{"formula": "Ti4ON3", "sg": "Pm-3m", "xc": "linear response in r2SCAN", "electron-phonon interaction constant λ": 1.19}
{"formula": "alpha-MoB", "xc": "linear response in r2SCAN", "electron-phonon interaction constant λ": 0.40}